wurtzite lithium fluoride, F-site S, substituted fraction x = 1/18
functional: r²SCAN+D3(BJ)
M_tot per cell: 1 μB
largest single-site spin moment (m_max): 0.459 μB

rhombohedral manganous sulfide (space group R-3m), neutral vacancy on the Mn sublattice, cell size N_atoms = 28
functional: DFT-LDA
remark: doubtful: the moment doesn't fit the electron count, so bands are partly filled on this k-mesh
M_tot per cell: 3.842 μB
largest single-site spin moment (m_max): 4.434 μB

rhombohedral ordered ZnS0.5Se0.5 (space group R3m), neutral vacancy on the Zn sublattice (next to 4 S), cell size N_atoms = 32
functional: r2SCAN meta-GGA
remark: doubtful: the moment doesn't fit the electron count, so bands are partly filled on this k-mesh
M_tot per cell: 1.483 μB
largest single-site spin moment (m_max): 0.182 μB

rhombohedral BaAl2B2O7 (space group R32), neutral vacancy on the Ba sublattice, cell size N_atoms = 48
functional: vdW-DF-cx
M_tot per cell: 1.995 μB
largest single-site spin moment (m_max): 0.198 μB

monoclinic lanthanum copper indium oxide (LaCu2InO4) (space group C2/m), O-site N (2-fold site), (001) biaxial strain ε_∥ = +2% (ordered-cell indexing), 25% N
functional: SCAN
M_tot per cell: 1 μB
largest single-site spin moment (m_max): 0.411 μB

Sn3GeO8 (space group Immm), Bi substituting for Sn (site 2 of 2), 1 in 6
functional: DFT-LDA
remark: doubtful
M_tot per cell: 0.202 μB
largest single-site spin moment (m_max): 0.040 μB

ScGaO3 (space group C2/m), N substituting for O (next to 1 Ga and 2 Sc), 8.33% N
functional: DFT (PBEsol)
M_tot per cell: 0.999 μB
largest single-site spin moment (m_max): 0.526 μB

rhombohedral copper iron titanium oxide (CuFeTi2O6) (space group R3), neutral vacancy on the Ti sublattice (site 1 of 2), cell size N_atoms = 40
functional: DFT (PBEsol)
remark: doubtful
M_tot per cell: 16 μB